Calculated properties

Q: What does DFT-r2SCAN give for AlRuSc2 (space group #123)?
A: The dip position in the reflection spectrum is 490 nm and the reflectance at the dip is 49 %.

Q: What does DFT-r2SCAN give for Al4Au4La (space group #137)?
A: The L* is 82, the CIE 1976 a* coordinate is 0.00, the yellowness (b*) is 3 and the CIE 1976 a,b chroma is 3.

Task: estimate the DFT-r2SCAN result for Ir6NiCr5 (space group #71).
Answer: mean atoms-in-molecules (AIM) basin volume for Cr 9.4 Å3, mean atoms-in-molecules (AIM) basin volume for Ni 10.2 Å3 and mean atoms-in-molecules (AIM) basin volume for Ir 17.2 Å3

Task: estimate the DFT-r2SCAN result for SnY6P2Se3 (space group #12).
Answer: N(EF) with SOC 0.32 per eV per atom